First-principles data

B2GP-PLYP-D3(BJ)//ωB97X-D3(BJ) gives the dissociation of SiH2FCl into SiH2Cl and F in the gas phase (remark: not checked against measurements) a bond dissociation energy at 0 K of 6.54 eV. B2GP-PLYP-D3(BJ)//ωB97X-D3(BJ) gives the gas-phase dissociation 2-C4F8 → CF3CFCF + CF3 (parent molecule: (E)-octafluoro-2-butene) (remark: not checked against measurements) a bond dissociation energy at 0 K of 4.34 eV. PBE0-D3(BJ)//ωB97X-D3(BJ) gives the gas-phase dissociation Ir(EtCp)2 → Ir(EtCp) + EtCp (remark: not checked against measurements) a bond dissociation energy at 0 K of 4.58 eV. PBE0-D3(BJ)//ωB97X-D3(BJ) predicts that the gas-phase dissociation CClI3 → CClI2 + I (remark: not checked against measurements) has a bond dissociation energy at 0 K of 1.50 eV. B2GP-PLYP-D3(BJ)//ωB97X-D3(BJ) gives the gas-phase dissociation ZnMe(OCH2CF3) → Zn(OCH2CF3) + CH3 (remark: not checked against measurements) a bond dissociation energy at 0 K of 3.16 eV. ωB97M-V//ωB97X-D3(BJ) predicts that the dissociation of AsFCl2 into AsCl2 and F in the gas phase (remark: not checked against measurements) has a bond dissociation energy at 0 K of 4.51 eV. PBE0-D3(BJ)//ωB97X-D3(BJ) predicts that the gas-phase dissociation MgCl(OtBu) → Mg(OtBu) + Cl (remark: not checked against measurements) has a bond dissociation energy at 0 K of 4.65 eV. r2SCAN-D4//ωB97X-D3(BJ) predicts that the gas-phase dissociation W(iPr)Cl5 → W(iPr)Cl4 + Cl (remark: not checked against measurements) has a bond dissociation energy at 0 K of 2.16 eV. CCSD(T)//ωB97X-D3(BJ) predicts that the gas-phase dissociation SrMe2 → SrMe + CH3 (remark: not checked against measurements) has a bond dissociation energy at 0 K of 1.96 eV. PBE0-D3(BJ)//ωB97X-D3(BJ) predicts that the gas-phase dissociation SeBr2 → SeBr + Br (remark: not checked against measurements) has a bond dissociation energy at 0 K of 2.05 eV. ωB97M-V//ωB97X-D3(BJ) predicts that the gas-phase dissociation TiCl2(OtBu) → TiCl2 + OtBu (remark: not checked against measurements) has a bond dissociation energy at 0 K of 4.58 eV. ωB97M-V//ωB97X-D3(BJ) predicts that the gas-phase dissociation TaCl5(NCMe) → TaCl4(NCMe) + Cl (NCMe: acetonitrile) (remark: not checked against measurements) has a bond dissociation energy at 0 K of 3.48 eV. ωB97M-V//ωB97X-D3(BJ) predicts that the gas-phase dissociation SiH3(vinyl) → SiH3 + C2H3 (remark: not checked against measurements) has a bond dissociation energy at 0 K of 4.13 eV. ωB97M-V//ωB97X-D3(BJ) gives gas-phase Rh(SiH3)(CO)2 fragmentation yielding Rh(SiH3)(CO) and CO (remark: not checked against measurements) a bond dissociation energy at 0 K of 1.45 eV. CCSD(T)//ωB97X-D3(BJ) predicts that the gas-phase dissociation HfCpMe2 → HfMe2 + Cp (remark: not checked against measurements; the spin-orbit correction may lower a closed shell slightly too much) has a bond dissociation energy at 0 K of 4.38 eV. CCSD(T)//ωB97X-D3(BJ) predicts that gas-phase SnH(NH2)2 fragmentation yielding SnH(NH2) and NH2 (remark: not checked against measurements) has a bond dissociation energy at 0 K of 1.54 eV. r2SCAN-D4//ωB97X-D3(BJ) gives the dissociation of NbO2Br into NbOBr and O in the gas phase (remark: not checked against measurements) a bond dissociation energy at 0 K of 6.83 eV. r2SCAN-D4//ωB97X-D3(BJ) predicts that the gas-phase dissociation GeFI3 → GeI3 + F (remark: not checked against measurements) has a bond dissociation energy at 0 K of 4.68 eV. ωB97M-V//ωB97X-D3(BJ) gives the gas-phase dissociation SrCp2 → SrCp + Cp (remark: not checked against measurements) a bond dissociation energy at 0 K of 3.90 eV. B2GP-PLYP-D3(BJ)//ωB97X-D3(BJ) gives the gas-phase dissociation SiMe2F(NHSiMe3) → SiMe2F + NHSiMe3 (remark: not checked against measurements) a bond dissociation energy at 0 K of 5.15 eV. PBE0-D3(BJ)//ωB97X-D3(BJ) gives the gas-phase dissociation Ta(NtBu)(NEt2)2 → Ta(NtBu)(NEt2) + NEt2 (remark: not checked against measurements) a bond dissociation energy at 0 K of 3.93 eV. B2GP-PLYP-D3(BJ)//ωB97X-D3(BJ) gives the gas-phase dissociation Pt(acac)2 → Pt(acac) + acac (acac: acetylacetonato) (remark: not checked against measurements) a bond dissociation energy at 0 K of 5.03 eV. B2GP-PLYP-D3(BJ)//ωB97X-D3(BJ) predicts that the gas-phase dissociation AlH(OiPr) → Al(OiPr) + H (remark: not checked against measurements) has a bond dissociation energy at 0 K of 1.41 eV. B2GP-PLYP-D3(BJ)//ωB97X-D3(BJ) predicts that the gas-phase dissociation tBuSH → tBu + SH (parent molecule: tert-butanethiol) (remark: not checked against measurements) has a bond dissociation energy at 0 K of 2.96 eV.